Calculated properties

Crystal	Case	Method	Remark	Result
m-ZrO2	As_{O}, on the O site with 3 Zr neighbours at a mean 2.09 Å, net spin 1 μB at charge +2 and 0 μB at charge +1	DD-r2SCAN	it has rearranged away from the named sites; one charge is never the lowest (negative U); the host also self-traps holes; such values missed their lab check	vertical emission energy if radiative (hole capture at charge +1) 2.03 eV; vertical photoionization energy (hole release from charge +2) 4.05 eV
monoclinic HfO2	In_{Hf}–H_{i}, net spin 1 μB at charge -1 and 0 μB at charge -2, in a metastable form at charge -1	HISS	one charge is never the lowest (negative U); the pair isn't bound at some charges; such values missed their lab check	vertical emission energy if radiative (electron capture at charge -1) 0.77 eV; vertical photoionization energy (electron release from charge -2) 4.95 eV